Computed values

We ran r2SCAN meta-GGA on an In atom (bonded to 5 O; to 6 O without the defect; 3.76 Å from the defect) at interstitial H (charge +1; as a hydroxyl; nearest metals Ga at 2.4 Å, In at 2.6 Å, Ga at 2.8 Å, Ga at 2.9 Å and Zn at 3.0 Å) in amorphous InGaZnO4 (remark: such values missed their lab check, which had only other elements; a learned potential made the glass; includes a lasting rearrangement of the glass) and found that its ¹¹⁵In quadrupolar coupling constant C_Q is 146 MHz and its EFG asymmetry parameter η is 0.22.

When a B atom (bonded to 4 H and B, and to Ru of the surface) of intact adsorbed B2H6 on (0001) face of ruthenium with 25% of its hcp hollows filled by oxygen in a 2×2 superstructure (areal coverage of 0.99 per square nanometer) is calculated with PBEsol ΔSCF on r²SCAN+rVV10 geometries (remark: its lab check passed, but had no case like this; at best metastable, as a reacted form is lower), the binding energy of the B 1s photoemission line (zero at the Fermi level, calibrated using one measured line) is 189.90 eV.

When Rh/Ir(100), single adatom at a close-packed step is calculated with RPBE, the energy change for attachment to the step from the lower terrace, relative to the terrace site is -0.275 eV.

We ran LAK on r²SCAN geometries on a Ga atom (neighbours O at 1.81, 1.84 and 1.91 Å; nearest metal Ga at 3.04 Å; 1.77 Å from the defect) with the most spin in its sphere at an O vacancy (charge +1; the missing O was bonded to 1 In and 2 Ga; nearest metals Ga at 1.8 Å, Ga at 2.0 Å, In at 2.3 Å, Ga at 3.4 Å and Zn at 3.6 Å) in a-InGaZnO (In:Ga:Zn = 2:3:1) (remark: a learned potential made the glass; this form is never the stable one in HSE06) and found that its integrated s spin density within the atom's PAW sphere is 0.101 electrons, its n_p↑ − n_p↓ within the atomic PAW sphere is 0.097 electrons and its spin-up minus spin-down d occupation in the atom's PAW sphere is 0.005 electrons.

We ran DD-PBE0 on HSE06 geometries on an arsenic-on-oxygen substitution in baddeleyite-type HfO2 (charge +2, spin 1/2, on the O site with 3 Hf at a mean 2.08 Å, about C1 symmetry, nucleus: O with 3 Hf at 2.09 to 2.21 Å and 1 As at 2.25 Å, 2.25 Å from the atom with the most spin) (remark: this charge is never the stable one) and found that its isotropic hyperfine parameter a for ¹⁷O is -20.8 MHz, its ¹⁷O dipolar hyperfine coupling T (A∥ = a_iso + 2T) is -9.19 MHz, its e²qQ/h for ¹⁷O is 2.29 MHz and its N↑ − N↓ in the atom's Voronoi cell is 0.058 electrons.

We ran RPBE-D3//r²SCAN+rVV10 on AlMe2Cl adsorbed on α-cristobalite SiO2(101) with 4.9 OCH3 per nm² (coverage 0.61 per nm², intact) (remark: not checked against measurements; distant slab atoms move, so it may depend on the cell's size; at best metastable, as a reacted form is lower in r2SCAN+rVV10) and found that its adsorption energy referenced to half a gas-phase [AlMe2Cl]2 molecule is -0.36 eV.

We ran DFT (PBEsol) on wurtzite Al0.75Sc0.25N with Si on 2.08% of the cation sites and C on 2.08% of the anion sites (stress-free, one quasi-random Al35Sc12SiCN47 cell, single domain) (remark: not checked against measurements) and found that its C11 is 313 GPa, its C12 is 147 GPa, its C13 is 128 GPa, its C33 is 221 GPa and its C44 is 99 GPa.

When a boron-on-silicon substitution adjacent to an interstitial hydrogen atom in β-Si3N4 (charge -1, spin 1/2, about C1 symmetry, nucleus: Si with 4 N at 1.73 to 1.74 Å, 2.79 Å from the atom with the most spin) is calculated with HSE06 hybrid DFT (remark: this charge is never the stable one; the isotropic part lacks core polarization), the weakest principal silicon-29 hyperfine coupling is -1.46 MHz, the ²⁹Si principal hyperfine coupling constant (intermediate in magnitude) is -1.59 MHz and the largest-magnitude principal component of A(²⁹Si) is -2.98 MHz.

We ran r²SCAN+rVV10//rev-vdW-DF2 on the loss of one H atom from adsorbed CH2NH2 to the Mo(321) surface, leaving CHNH2* and H* (remark: not checked against measurements) and found that its ΔE of reaction with adsorbates at infinite separation is -0.16 eV.

We ran optB88-vdW//r²SCAN+rVV10 on MoOCl4 adsorbed on a full inhibitor layer of (dimethylamino)trimethylsilane (bound by SiMe3(NMe2) + H* → SiC3H9* + C2H7N; 2.7 per nm²), less one molecule per cell, on amorphous Al2O3 surface with an OH density of 7.2 nm⁻² (1.11 nm² supercell) (remark: not checked against measurements; one patch of a glass that a learned potential made; the slab has a lower form) and found that its non-dissociative adsorption energy (negative if bound) is -1.02 eV.

When adsorbed CH4 on Al/Ir-terminated IrAl(110) is calculated with r²SCAN+rVV10//rev-vdW-DF2 (remark: the same calculation in rev-vdW-DF2 missed its lab check on binding energies), the harmonic ΔG_ads at 200 °C, 10 Pa is 0.67 eV, the harmonic ΔG_ads at 300 °C, 10 Pa is 0.82 eV and the harmonic ΔG_ads at 400 °C, 10 Pa is 0.97 eV.

When the aqueous-phase reaction in which HO2⁻ oxidizes the Ge-Ge bond of the germanium model cluster GeH2(OH)-GeH3 (single-step oxidation in 1 M etchant, 3 extra water molecules treated explicitly) is calculated with PBE0-D3(BJ)/SMD//B3LYP-D4 (remark: this method missed its lab check; ωB97M-V's barriers for Ge and SiGe are far above those from measured etch rates), the Δ‡G at 25 °C (greatest increase from the reactants or any preceding local minimum) is 71.8 kJ mol⁻¹ and the log10 of the pseudo-first-order Eyring rate constant per bond in s⁻¹ at 25 °C and 1 mol/L etchant is 0.2.

We ran DD-r²SCAN on Cu on In's site in bixbyite In2O3 (space group Ia-3) (on the In site with 6 O neighbours at a mean 2.18 Å, net spin 3 μB at charge +1 and 2 μB at charge 0) (remark: the spin is unsure; from an extrapolated curve; such barriers missed their lab check, and real ones can be far lower) and found that its classical barrier for electron capture at charge state +1 (configuration-coordinate diagram) is 0.53 eV and its nonradiative electron capture barrier in the Marcus approximation, charge state +1 before capture is 0.64 eV.

We ran r²SCAN+rVV10 on the reaction C2H2(g) → C2H2* (addition to dangling bonds; one C atom bonds to each site) at the two atoms of one dimer (bare Si and bare Si) on 2×1 reconstruction of the clean Si(001) surface (2.36 nm² surface cell) and found that its zero-point vibrational energy (ZPVE) correction to the barrier height, measured from the adsorbed state is 0.00 eV, its zero-point energy correction to the transition-state energy relative to the separated reactants is 0.02 eV and its ZPE(product) − ZPE(separated reactants) is 0.15 eV.

We ran r²SCAN+rVV10 on the etch step CHF3(g) → CHF2 (on 1 Ge) + F (on 1 Ge) (CHF3 breaking its C-F bond) on clean germanium (100) surface with buckled Ge-Ge dimers and p(2×2) periodicity (1.28 nm² surface cell) and found that its F-C separation at the saddle point (bond broken in the reaction) is 1.94 Å and its lower bound on the imaginary-mode wavenumber of the transition state is 516 1/cm.

When the gas-phase reaction Zr(OMe)4 + H2S → Zr(OMe)3(SH) + MeOH is calculated with transition-state theory on ωB97M(2)//PBE0-D3(BJ) (remark: not checked against measurements; the saddle lies below the separated products; the barrier from the reactants' complex may be much higher), the common logarithm of the pseudo-unimolecular rate constant in s⁻¹ at 200 °C with the co-reactant at 100 Pa is 1.1, the common logarithm of the pseudo-unimolecular rate constant in s⁻¹ at 300 °C with the co-reactant at 100 Pa is 1.5 and the common logarithm of the pseudo-unimolecular rate constant in s⁻¹ at 400 °C with the co-reactant at 100 Pa is 1.8.

When the gas-phase reaction ZnMe(nPr) → ZnHMe + propene is calculated with r²SCAN-D4//PBE0-D3(BJ) (remark: not checked against measurements), the enthalpy change of the reaction at 298 K is 95.3 kJ mol⁻¹.

We ran r²SCAN+rVV10 on a shorted FeCAP made of (111)-oriented Pca21 Hf0.5Zr0.5O2 and Ru(0001) electrodes (6 cation planes thick, ordered alloy, hcp Ru strained to fit the film, abrupt single-domain model, polarization counted from cubic fluorite, with La in place of all the outermost cations and 1/2 O removed for each outermost cation at its top interface, polarized away from the top interface) (remark: not checked against measurements) and found that its change in electron barrier height at the top interface relative to the stoichiometric interface is 0.63 eV.

We ran rev-vdW-DF2 on SiBr2CH3 adsorbed on Si-terminated Mo3Si(110) and found that its shortest Si–Mo bond length between adsorbate and surface is 2.46 Å, its shortest Br–Mo bond length between adsorbate and surface is 2.88 Å, its C–H bond distance in the adsorbate is 1.10 Å, its C–Si bond distance in the adsorbate is 1.88 Å and its Si–Br bond distance in the adsorbate is 2.45 Å.

We ran r²SCAN + Landauer transport on a contact between two (110) faces of MoSi2 in the C11b structure separated by 11.3 nitrogen atoms per square nanometre (sequence from the lowest layer up, close-packed atomic rows parallel to each other) (remark: this method missed its lab check on sharp joins of pure metals; an idealized interface; sensitive to the cell, as the crystal has few channels; a lower structure may exist) and found that its specific resistance is 38.7 fΩ m², its average electron reflection coefficient is 81.4 % and its areal Landauer conductance is 0.02104 ×10¹⁵ S/m².

When a pair of neutral V and Br atoms in vacuum (lowest-energy state found, ratio of the interatomic potential to the unscreened nuclear repulsion) is calculated with scalar-relativistic r²SCAN (remark: not checked against measurements), the Coulomb screening function at an internuclear distance of 0.6 Å is 0.0395, the Coulomb screening function at an internuclear distance of 0.7 Å is 0.0282 and the Coulomb screening function at an internuclear distance of 0.8 Å is 0.0203.

We ran r²SCAN+rVV10 on wurtzite GaN with Ca on 25% of the cation sites and Ta on 12.5% of the cation sites (stress-free, one quasi-random Ga30Ca12Ta6N48 cell) (remark: not checked against measurements; functionals disagree widely) and found that its thickness coupling coefficient kt² is 0.4 %.

When B at the Ru(0001)/N-terminated WC-type TaN(0001) coincidence interface (1 solute per 1.01 nm², 16:13 surface unit cell match, twist angle 13.9°, TaN strain 2.2% and 2.2%) is calculated with r2SCAN meta-GGA (remark: not checked against measurements; an idealized interface, with no sites tried inside the TaN), the lowest segregation energy, referenced to an interstitial site in bulk Ru (negative values favour segregation) is -0.76 eV.

When a Zn atom (with a share of the trapped electrons; neighbours O at 1.86, 2.00 and 2.21 Å; nearest metal In at 2.60 Å; 1.64 Å from the defect) at an O vacancy holding one H (charge -1; as H on metal; the missing O was bonded to 1 In, 1 Ga and 2 Zn; nearest metals Zn at 1.6 Å, In at 2.0 Å, In at 2.2 Å, Zn at 2.3 Å and Ga at 3.0 Å) in a-InGaZnO (In:Ga:Zn = 4:2:3) is calculated with r2SCAN meta-GGA (remark: not checked against measurements; a learned potential made the glass; it may ionize in a larger cell; metals trap two of the electrons, and in HSE06 such forms are almost never as stable as charge +1; without the cell's charged background, about 0.2 eV higher per unit of positive charge; with the core hole its sign may differ), the Zn 1s XPS binding energy shift (initial-state approximation) referenced to the mean of all Zn sites in the defect-free film is 0.99 eV and the Zn 1s binding energy shift in the initial-state approximation, relative to the same atom without the defect is 0.91 eV.

When AlMe3 adsorbed on TiN(111), with a full layer of NH in the places of the next N (coverage 1.08 × 10¹⁴ cm⁻², molecular state) is calculated with rev-vdW-DF2 (remark: not checked against measurements; an idealized termination), the adsorption energy relative to ½ Al2Me6 is -0.36 eV.

When Si–N bond cleavage by aqueous HF2⁻ in the silicon nitride cluster model Si(NHSiH3)2(NH2)-NHSiH3 (explicit solvation by 3 further H2O, 1 mol dm⁻³ etchant, by an associative mechanism) is calculated with LC-ωPBE-D3(BJ)/SMD//B3LYP-D4 (remark: this method missed its lab check; the change with temperature is unreliable; probably overstates the barrier, as another protonated group would leave first; ωB97M-V's Si-N barriers are far below those from measured etch rates), the log10 of the pseudo-first-order Eyring rate constant per bond in s⁻¹ at 80 °C and 1 mol/L etchant is 1.8.

When a single Rh adatom at a B-type step on Rh(111) with W in every other edge site is calculated with RPBE (remark: the same calculation in r2SCAN+rVV10 missed its lab check on barriers; the added element's arrangement is assumed), the upper-terrace surface diffusion activation energy, hop mechanism is 0.281 eV, the migration barrier along the step bottom, by hopping is 1.044 eV, the E_a for step descent by hopping (initial state at the upper step edge) is 0.258 eV, the ES barrier for descent by hopping, E_saddle(step) − E_saddle(terrace) is -0.723 eV, the push-out barrier for step descent, from the upper edge is 0.641 eV and the Ehrlich–Schwoebel barrier for exchange (step-descent saddle energy minus terrace saddle energy) is -0.340 eV.

When the reaction O-H* + O-Zr(NEtMe)3* → (O)2Zr(NEtMe)2* + HNEtMe (later ligand exchange; following O-H* + Zr(NEtMe)4 → O-Zr(NEtMe)3* + HNEtMe; the grafted Zr is bonded to two O of the surface) on hydroxylated monoclinic ZrO2(-111) surface with a bridging OH density of 4.5 nm⁻² (1.33 nm² surface cell) is calculated with rev-vdW-DF2//r²SCAN+rVV10 (remark: r2SCAN+rVV10 missed its lab check on barriers; other bonds change too), the overall activation energy, largest rise from any state to a later one, with desorption included is 1.20 eV.

We ran scalar-relativistic Hartree-Fock on a pair of neutral N and Kr atoms in vacuum (lowest-energy state found, with respect to the isolated atoms) (remark: not checked against measurements) and found that its interaction energy at a separation of 0.4 Å is 1032.1 eV, its interaction energy at a separation of 0.45 Å is 746.9 eV, its interaction energy at a separation of 0.5 Å is 555.1 eV, its interaction energy at a separation of 0.6 Å is 328.2 eV, its interaction energy at a separation of 0.7 Å is 204.2 eV and its interaction energy at a separation of 0.8 Å is 126.6 eV.